Computed values

WSr2O5 in #12 by GGA-PBEsol => mean radius of the first coordination shell around the strontium site 2.444 Å